Calculated properties

Pb3Bi [Pm-3m, no. 221], mu star: 0.09 by PBEsol, with the coupling to phonons => γ 12.83 mJ/(mol K²)